Bi2S3 in R-3m
functional: r2SCAN+rVV10
net spin moment: 0.00 μB/atom

SrMg5Pd in Cmcm
functional: DFT-r2SCAN
net spin moment: 0.00 μB/atom

Mg2RhSb in Fm-3m
functional: DFT-r2SCAN
net spin moment: 0.00 μB/atom

La2Mg in I4/mmm
functional: DFT-r2SCAN
net spin moment: 0.26 μB/atom

HoPt7Ge2 in I4/mmm
functional: DFT-r2SCAN
remark: 4f moments left out
net spin moment: 0.00 μB/atom

Ca2Mo3O8 in P63mc
functional: DFT-HSE06
net spin moment: 0.00 μB/atom

Mo2O3 in Pbcn
functional: r2SCAN+U
net spin moment: 0.00 μB/atom

La2Si2O7 in C2/m
functional: DFT-r2SCAN
net spin moment: 0.00 μB/atom

LiIrSe2 in R-3m
functional: r2SCAN+rVV10
net spin moment: 0.00 μB/atom

Y6BeI12 in Pm
functional: DFT-r2SCAN
remark: the magnetic order is undecided
net spin moment: 0.21 μB/atom

Li4In7AlGe4Sb4 in R3m
functional: r2SCAN+rVV10
net spin moment: 0.00 μB/atom

CuAg2Zn3 in P-62m
functional: DFT-r2SCAN
net spin moment: 0.00 μB/atom

TaOsZnAl in F-43m
functional: DFT-HSE06
net spin moment: 0.00 μB/atom

AgBi3S5 in C2/m
functional: r2SCAN+rVV10
net spin moment: 0.00 μB/atom

PdPtTe2 in P-3m1
functional: DFT-r2SCAN
net spin moment: 0.00 μB/atom

NbMoGeAs3 in Cm
functional: DFT-r2SCAN
net spin moment: 0.00 μB/atom

Pd2Hg in P-3m1
functional: optB86b-vdW
net spin moment: 0.00 μB/atom

ThMnFe3P12 in R-3
functional: DFT-r2SCAN
remark: the magnetic order is undecided
net spin moment: 0.06 μB/atom

Cs4Te3SeS2 in P-1
functional: r2SCAN+rVV10
net spin moment: 0.00 μB/atom

KCuAl2Te4 in I-4
functional: r2SCAN+rVV10
net spin moment: 0.00 μB/atom

NF3·3HF in P1
functional: r2SCAN+rVV10
net spin moment: 0.00 μB/atom

AgGaSiS4 in I-4
functional: DFT-r2SCAN
net spin moment: 0.00 μB/atom

MgGe4Se5 in R3m
functional: r2SCAN+rVV10
net spin moment: 0.00 μB/atom

Sr2LaNb4SbO8 in P21/m
functional: DFT-r2SCAN
net spin moment: 0.00 μB/atom

HfZrRu2Te2 in P-4m2
functional: DFT-r2SCAN
net spin moment: 0.00 μB/atom

LiCuBeSiS4 in I-4
functional: DFT-HSE06
net spin moment: 0.00 μB/atom

InAsS4 in I-4
functional: r2SCAN+rVV10
net spin moment: 0.00 μB/atom

Sr4RuSi in P4/nmm
functional: DFT-PBEsol
remark: the magnetic order is undecided
net spin moment: 0.06 μB/atom

Pb2ScNbO6 in Pa-3
functional: DFT-r2SCAN
net spin moment: 0.00 μB/atom

WB2S4 in P-3m1
functional: r2SCAN+rVV10
net spin moment: 0.00 μB/atom

Cs4BaSr3As4O12 in P1
functional: DFT-r2SCAN
net spin moment: 0.00 μB/atom

Sc2IrAl in F-43m
functional: DFT-r2SCAN
net spin moment: 0.00 μB/atom